Simulation summary

A tellurium dopant on a selenium site (site 3 of 7) in TiSn<sub>3</sub>SSe<sub>7</sub> (Pm, #6) (1 in 14) was studied in DFT (LDA) (remark: doubtful: it includes the strain energy of another functional's geometry), where its substitution energy E<sub>sub</sub> equals 0.54 eV.

A bismuth dopant on a palladium site (site 1 of 2) in Pd<sub>3</sub>NiSe<sub>4</sub> (P4<sub>2</sub>/m, #84) (1 in 12) was studied in SevenNet-0 (machine-learned potential), where its substitution energy E<sub>sub</sub> equals 0.26 eV.